Calculated properties

## TiV3Ga2C2 [P3m1]
r²SCAN results
mean Bader charge (Ti): 1.46 e
mean Bader charge (V): 1.23 e
mean Bader charge (Ga): -0.72 e
mean Bader charge (C): -1.85 e

## Co3ErSi2 [Imma]
r²SCAN results
reflectance (450 nm): 42 %
reflectance (550 nm): 47 %
reflectance (633 nm): 53 %
reflectance (650 nm): 53 %